{"compound": "Si", "system": "S–B defect pair (S_Si–B_Si), charge 0, spin 1/2, about C3v symmetry, nucleus: Si with 1 B at 2.02 Å and 3 Si at 2.36 to 2.38 Å, 2.02 Å from the atom with the most spin, mean of 3 alike", "method": "HSE06", "remark": "probably depends on the cell's size", "net spin within the atom's Voronoi cell [electrons]": 0.013, "s-orbital spin population in the atom's PAW sphere [electrons]": -0.002, "integrated p spin density inside the atomic PAW sphere [electrons]": -0.006, "integrated d spin density inside the atomic PAW sphere [electrons]": 0.006}
{"compound": "monoclinic HfO2", "space_group": "P21/c", "system": "interstitial Hf, charge +3, spin 1/2, about C1 symmetry, nucleus: Hf with 7 O at 2.02 to 2.38 Å and 1 Hf at 2.56 Å, part of the defect and with the most spin", "method": "HSE06", "net spin within the atom's Voronoi cell [electrons]": 0.359, "s-orbital spin population in the atom's PAW sphere [electrons]": 0.003, "integrated p spin density inside the atomic PAW sphere [electrons]": 0.007, "integrated d spin density inside the atomic PAW sphere [electrons]": 0.351}
{"compound": "β-Si3N4", "space_group": "P63/m", "system": "B on Si's site next to a vacancy of N, charge +1, spin 1/2, on the N site with 3 Si at a mean 1.73 Å, about Cs symmetry, nucleus: Si with 3 N at 1.69 to 1.70 Å, with the most spin, mean of 2 alike", "method": "PBEsol on HSE06 geometries", "remark": "this charge is never the stable one", "net spin within the atom's Voronoi cell [electrons]": 0.286}
{"compound": "4H-SiC", "system": "vacancy–Ti defect pair (V_C–Ti_Si), 4H polytype, charge -1, spin 1/2, on the hexagonal site of C and the quasi-cubic site of Si, about Cs symmetry, nucleus: C with 4 Si at 1.88 to 1.93 Å, 3.42 Å from the atom with the most spin, mean of 2 alike", "method": "r2SCAN on HSE06 geometries", "net spin within the atom's Voronoi cell [electrons]": 0.067}
{"compound": "cassiterite (SnO2)", "system": "N incorporated on the O sublattice (N_O), charge +3, spin 1, about C1 symmetry, nucleus: Sn with 5 O at 1.97 to 2.07 Å, 2.56 Å from the atom with the most spin", "method": "DD-PBE0 on HSE06 geometries", "remark": "this charge is never the stable one", "net spin within the atom's Voronoi cell [electrons]": 0.009}
{"compound": "low quartz (SiO2)", "system": "Zr incorporated on the Si sublattice (Zr_Si), charge -1, spin 1/2, about C2 symmetry, nucleus: Si with 4 O at 1.58 to 1.63 Å, 3.21 Å from the atom with the most spin, mean of 2 alike", "method": "HSE06", "remark": "a lower, rearranged state exists", "net spin within the atom's Voronoi cell [electrons]": 0.007, "integrated d spin density inside the atomic PAW sphere [electrons]": 0.001}
{"compound": "GaN", "system": "Co interstitial (Co_i), charge +2, spin 3/2, about C3v symmetry, nucleus: N with 4 Ga at 2.00 to 2.09 Å and 1 Co at 2.04 Å, 2.04 Å from the atom with the most spin, mean of 3 alike", "method": "r2SCAN on HSE06 geometries", "net spin within the atom's Voronoi cell [electrons]": 0.098}
{"compound": "InGaZnO4", "space_group": "P2/m", "system": "Si on Ga's site next to interstitial O, Ga and Zn ordered in rows, charge 0, spin 1/2, about C1 symmetry, nucleus: Si with 5 O at 1.70 to 1.74 Å, part of the defect, 1.7 Å from the atom with the most spin", "method": "HSE06", "remark": "this charge is never the stable one", "net spin within the atom's Voronoi cell [electrons]": -0.013, "s-orbital spin population in the atom's PAW sphere [electrons]": -0.004, "integrated p spin density inside the atomic PAW sphere [electrons]": -0.007, "integrated d spin density inside the atomic PAW sphere [electrons]": -0.003}
{"compound": "Ge", "system": "Ge self-interstitial (Ge_i), at the measured lattice, charge +1, spin 1/2, about Cs symmetry, nucleus: Ge with 4 Ge at 2.43 to 2.50 Å, 3.63 Å from the atom with the most spin", "method": "r2SCAN on HSE06 geometries", "remark": "this charge is never the stable one", "net spin within the atom's Voronoi cell [electrons]": 0.065}